DFT results

W2Co(1 0 1) [I4/mcm, No. 140], 9.2 Å film by GGA-PBEsol → electron work function 4.78 eV